1. Li3Pd2Be13(11-23) surface in No. 187: DFT-PBEsol surface formation energy 2.05 J/m2
2. PtCu3Be4(100) surface in No. 139: DFT (r2SCAN) surface formation energy 1.82 J/m2